HSE06+SOC gives N2WZn (#186) a undoped Seebeck coefficient (a, 300 K) of -2 μV/K.